Formula	Case	Functional	Remark	Initial-state Ga 1s binding-energy shift (relative to its element's mean in the defect-free film) [eV]	Initial-state Ga 1s binding-energy shift (relative to the same atom without the defect) [eV]
amorphous InGaZnO4 generated with a cooling rate of 270 K/ps	Ga atom (neighbours O at 1.82, 1.83, 1.87 and 1.89 Å; nearest metal In at 3.01 Å; 2.6 Å from the defect) at interstitial H (charge +1; as a hydroxyl; nearest metals Zn at 2.4 Å, Zn at 2.5 Å, Zn at 2.6 Å, Ga at 2.6 Å and In at 2.6 Å)	r2SCAN	not checked against measurements; a learned potential made the glass; without the cell's charged background, about 0.2 eV higher per unit of positive charge; with the core hole its sign may differ	-0.01	0.49